Computed values

When the reaction W-O + HF → W-F + H-O of one molecule with one W-O bond in WO3 (amorphous) (at a single W–O bond (length 1.76 Å) picked for a low-lying product, the W attacked having 5 O bonded and the O leaving having 2 W, angled 126° to the bond, prior to the molecule arriving) is calculated with r2SCAN+rVV10 (remark: a learned potential made the glass; its cells are open ones, with large voids), the Bader charge on W at the site of attack is 2.94 e and the net Bader charge on the departing O is -1.01 e. When AlTi2C (space group P6_3/mmc, No. 194) (MAX phase, [0001] uniaxial tension, transverse stresses relaxed) is calculated with r2SCAN, the lateral strain ε_lat normal to the plane containing the load axis and [2-1-10] at 15% longitudinal tensile strain is -1.9 %, the lateral strain ε_lat normal to the plane containing the load axis and [2-1-10] at 17.5% longitudinal tensile strain is -2.1 %, the lateral strain ε_lat normal to the plane containing the load axis and [2-1-10] at 20% longitudinal tensile strain is -2.2 %, the lateral strain ε_lat normal to the plane containing the load axis and [2-1-10] at 22.5% longitudinal tensile strain is -2.3 %, the lateral strain ε_lat normal to the plane containing the load axis and [2-1-10] at 25% longitudinal tensile strain is -2.4 % and the lateral strain ε_lat normal to the plane containing the load axis and [2-1-10] at 27.5% longitudinal tensile strain is -2.4 %.